DFT results

[PBEsol] Ca3NbN3 (space group #63), V_Ca (q = 0) (5-fold site), 28-atom simulation cell, with respect to the elemental phases: formation energy = 3.7 eV
[HSE06] Rh7Ga (space group #225), V_Ga (q = 0), 32-atom supercell, Ga-rich conditions (remark: doubtful: it includes the strain energy of another functional's geometry): formation energy = 4.0 eV
[HSE06] MgLa2Cu3Zn4 (space group #115), Cu_Mg (q = 0), 40-atom simulation cell, with respect to the elemental phases (remark: doubtful: it includes the strain energy of another functional's geometry): formation energy = 0.0 eV
[PET-MAD-S 1.6 (machine-learned potential)] Zr2RuZn3 (space group #166), V_Zn (q = 0), 24-atom simulation cell, with respect to the elemental phases: formation energy = 2.2 eV
[r2SCAN+rVV10] NbWGeSi3 (space group #99), V_Ge (q = 0), 24-atom simulation cell, with respect to the elemental phases (remark: doubtful: it includes the strain energy of another functional's geometry): formation energy = 2.7 eV
[PET-OMat-S (machine-learned potential)] SnSi3C2Ge2 (space group #42), V_C (q = 0), 32-atom simulation cell, with respect to the elemental phases: formation energy = 0.3 eV
[WC] Lu2ZnO4 (space group C2/m), neutral Lu interstitial, 28-atom cell, from the pure elements (remark: doubtful: it includes the strain energy of another functional's geometry): formation energy = -1.1 eV
[r2SCAN+D4] In4N2PAs (space group #156), V_In (q = 0) (next to 3 N), 32-atom simulation cell, with respect to the elemental phases: formation energy = 4.6 eV